Formula; System; Functional; Remark; E_seg at the most stable site (reference: most stable site in bulk Ir, negative = bound) [eV]
fcc Ir Σ11 (113)[1-10] symmetric tilt GB with B at the boundary; 1.17 solute atoms per nm²; PBEsol; the same calculation in r2SCAN missed its lab check; -1.25